| Formula | Space group | System | Functional | Remark | Result |
|---|---|---|---|---|---|
| ordered LaCl₁.₅I₁.₅ | Amm2, orthorhombic | uniaxial [100] strain of +1.5%, laterally clamped | PBE+D3(BJ) | - | computed band gap 1.93 eV |
| InBPAs | Pmm2, orthorhombic | - | r2SCAN+D3(BJ) | doubtful | density of states within about 0.2 eV of the Fermi level 0.039 states/eV per atom |
| ordered MoS₁.₇₅Se₀.₂₅ | Cm, monoclinic | uniaxial strain ε = +1.5% along [010] | r2SCAN+D3(BJ) | - | lattice constant a 25.40 Å; lattice constant b 3.233 Å; lattice constant c 5.493 Å; density 5.182 g/cm³; mean distance to the nearest neighbour 2.406 Å; shortest distance from S to its first shell of neighbours 2.387 Å |
| In₂AlAs₂P | P3m1, trigonal | at p = 3 GPa | DFT-LDA | - | computed smallest direct gap 0.499 eV |
| Li₂FeTe₂ | P-4m2, tetragonal | (001) plane strained biaxially by -1% | GGA-PBEsol | not the ground state | volume 24.2 Å³/atom |
| cubic perovskite KCdF₃ | - | at p = 6 GPa | GGA-PBEsol | doubtful | hole mass (harmonic mean over directions) 0.900 m_e |
| CoAg2Cu | P-6m2 | - | PET-OMat-S (machine-learned potential) | - | volume 14.7 Å³/atom |
| InVC₂ | P3m1, trigonal | P3m1 site ordering, fraction of unlike pairs = 50% | SevenNet-l3i5 (machine-learned potential) | doubtful: a label or description may not fit the structure that was computed | energy relative to the P3m1 order with 20% unlike pairs 86.48 meV/atom |
| Ag₂Ta₈O₂₁ | C2/m, monoclinic | - | LAK | - | hole mass (harmonic mean over directions) 3.118 m_e |
| Li3Cr3CoO8 | C2/m | - | PBE+U | - | volume 9.6 Å³/atom |
| GeSb₂Te₄ | - | nanosheet, isotropic in-plane strain of +0.75% | HSE06@PBE | - | computed smallest direct gap 0.855 eV |
| Ag₆GeCrS₈ | Pm, monoclinic | - | HSE | - | computed band gap 0.73 eV |
| ZrSiC₂ | P3m1, trigonal | - | r²SCAN | - | elastic constant C33 344.1 GPa; elastic constant C44 4.72 GPa; Poisson's ratio (Hill average) 0.398 |
| Li₂MnV₃O₈ | P6₃mc, hexagonal | shear strain of +4.5% between the [1-100] and [0001] directions | SCAN | - | net moment 0.57 μB/atom |
| WGeC2 | P3m1 | - | SCAN | - | computed band gap 0.00 eV |
| Ag2Ga2SSe3 | P3m1 | on the lattice of In2Ga2SSe3 | PBE+D3(BJ) | - | density of states within about 0.2 eV of the Fermi level 0.434 states/eV per atom |